DFT results

crystal; space group; system; expt.; theory; result
ordered ZnS0.25Se0.75; I-42m; -; -; DD-r²SCANH; calculated direct gap E_g,dir 3.034 eV
MgCdPbZnSe4; I-4; -; -; r2SCAN; calculated direct gap E_g,dir 2.418 eV
Na2TeBr4I2; C2/m; -; -; v2-sregTM; calculated direct gap E_g,dir 2.010 eV
CdZnS2; R3m; -; -; HSE06; calculated direct gap E_g,dir 2.446 eV
NaTaF6; P4_2/mcm; -; -; mBEEF; calculated direct gap E_g,dir 6.666 eV
SiC; Imm2; +1.6% equibiaxial strain in (100); unstrained SiC (3C, F-43m): smallest direct gap 6.0 eV (298 K); GW (G0W0@r²SCAN); calculated direct gap E_g,dir 2.510 eV
CdHg3STe3; Amm2; under biaxial strain of +1.6% in the (001) plane, other dimensions fixed; -; HISS; "calculated direct gap E_g,dir 0.428 eV; energy difference ΔE with respect to the unstrained lattice 5.354 meV per atom; average in-plane stress (σ_xx + σ_yy)/2 (tensile > 0) 1.618 GPa"
ordered GaSe0.5S0.5; Cm; -; -; HSE06+D3(BJ); calculated direct gap E_g,dir 2.653 eV